We ran harmonic transition-state theory on r²SCAN+rVV10//rev-vdW-DF2 on MoOF4(ads) → MoF4(ads) + O(ads) on Mo(110) at a F precoverage of 10.7 nm⁻² (in-plane cell area 1.12 nm²) (remark: the same calculation in rev-vdW-DF2 missed its lab check on clean surfaces' barriers; the layer has a lower arrangement that the search missed; the layer rearranges into a higher form than its reference, and a lower one may exist; the barrier may be far too high, as the top wasn't joined to the reactant; no saddle, as the path falls straight to the products; may be too fast, as any rise to the separated fragments isn't counted) and found that its log10 of the reactive sticking coefficient at 300 °C, neglecting site blocking by the layer is 0.0. When the dissociation of adsorbed NH3 into adsorbed NH2 and H on PF3-precovered Ru(0001) (2.9 PF3 per nm²) (in-plane cell area 1.02 nm²) is calculated with harmonic transition-state theory on optB88-vdW//rev-vdW-DF2 (remark: the same calculation in rev-vdW-DF2 missed its lab check on clean surfaces' barriers; any barrier to entering the layer is left out), the log10 of the reactive sticking coefficient at 300 °C, neglecting site blocking by the layer is -2.1.